Computed values

With r2SCAN linear response, we obtain for BaMnCl5 (Pmmm) a spin-wave bandwidth (linear response) of 37 meV, a Weiss constant θ from linear-response Jij of -254 K and a spin-wave velocity vsw from linear-response theory of 26.9 km/s.
As measured, CuI (F-43m) has a formation enthalpy of -67.8 kJ/mol (298.15 K). With vdW-DF-cx, we obtain for γ-CuI (F-43m) a formation enthalpy of -0.09 eV atom⁻¹.
Calculations on BeLiRbF4 (P63, no. 173) with HSE yield a theoretical VBM–CBM gap of 9.20 eV.
Calculations on FeRbCl3 (Imm2, no. 44) with GGA-PBE yield a formation enthalpy of -1.30 eV atom⁻¹.
With r2SCAN+rVV10, we obtain for RbVF3 (R-3m) a D_calc of 4.26 g/cm^3 and a cohesion energy of 4.78 eV atom⁻¹.
With GGA-PBE, we obtain for Sr2NO6H3 (P-62m, no. 189) a magnetic moment per atom of 0.00 μB/atom.
Calculations on InPt2Eu (Cmcm, no. 63) with GGA-PBE yield an average volume per atom of 21.7 Å3/atom.
With LDA, we obtain for Ni3SnSi2 (Cmc21) a R(58.4 nm) from TDDFT of 8.2 %, a R(30.4 nm) from TDDFT of 0.41 %, an inverse absorption coefficient α⁻¹ at 58.4 nm from time-dependent density functional theory of 15.8 nm and an inverse absorption coefficient α⁻¹ at 30.4 nm from time-dependent density functional theory of 23.0 nm.
With r²SCAN, we obtain for K2SeS2 (P21, no. 4) a D_calc of 2.54 g/cm^3, a ΔE vs. competing phases of 23 meV/atom and a cohesion energy of 2.96 eV atom⁻¹.
With r2SCAN+U, we obtain for CrNiF5 (Immm, no. 71) a magnetic moment per atom of 0.00 μB/atom.
With HSE, we obtain for CrVO4-type InPO4 (Cmcm) a theoretical min. direct gap of 4.83 eV.
With the learned potential PET-OMATPES, at its own relaxed structure and not DFT's, we obtain for Zr2CoB3 (Cmmm) a V0 (MLIP-relaxed structure) of 11.88 Å3/atom, a MLFF-predicted E_form after MLFF relaxation of -0.675 eV atom⁻¹ and a ML-potential decomposition energy (negative if stable, all structures relaxed with the same potential) of 197 meV/atom.
Calculations on CuCeP (P63/mmc, no. 194) with r²SCAN yield a theoretical VBM–CBM gap of 0.00 eV.
Calculations on Mn3O10S2 (P-1, no. 2) with r²SCAN yield a formation enthalpy of -1.71 eV atom⁻¹.
Calculations on CuNbSi2 (P4/nmm, no. 129) with r²SCAN yield a G-modulus of 115 GPa and a Young's modulus of 283 GPa.
With GGA-PBE, we obtain for CrSrHO2 (Pmma, no. 51) an average volume per atom of 11.3 Å3/atom.
Calculations on Zn3MnTe4 (R3m) with r²SCAN yield a maximum local moment m_max of 4.33 μ_B, a magnetisation μ0M of 0.00 T and a ferromagnetic stabilization energy relative to the lowest competing magnetic order of -94 meV per magnetic atom.
Calculations on n = 2 Ruddlesden–Popper Ti2Sr3O7 with r²SCAN yield a formation enthalpy of -3.41 eV atom⁻¹.
Calculations on SiB2O5 (C2, no. 5) with GGA-PBE yield a formation enthalpy of -2.52 eV atom⁻¹.
With r²SCAN, we obtain for TlRb3H6 (P21/c, no. 14) an average volume per atom of 20.0 Å3/atom.
With r2SCAN+rVV10, we obtain for Ti2AlCsO6 (P-1, no. 2) a bulk modulus of 87 GPa.
Calculations on ScFeC (P42/mmc) with r²SCAN yield an average volume per atom of 13.5 Å3/atom.
With HSE, we obtain for KBa2IO6 (Fm-3m) a theoretical VBM–CBM gap of 4.97 eV.
With r2SCAN+rVV10, we obtain for NbAg3Se3S (R3m, no. 160) a D_calc of 5.05 g/cm^3, a ΔE vs. competing phases of 44 meV/atom and a cohesion energy of 3.89 eV atom⁻¹.